Calculations on Sc6In3P2N (space group C2/m) with DFT (PBEsol) yield a bulk modulus K of 80 GPa. With DFT (PBEsol), we obtain for Ba2Pb2P2O (space group I4/mmm, tetragonal) an average DOS within approximately ±0.2 eV of the Fermi level of 0.165 states/eV per atom, a G_VRH of 27.40 GPa, an E_VRH of 69.71 GPa, an elastic stiffness constant C11 of 111.5 GPa, an elastic stiffness constant C12 of 27.54 GPa and an elastic stiffness constant C13 of 21.88 GPa.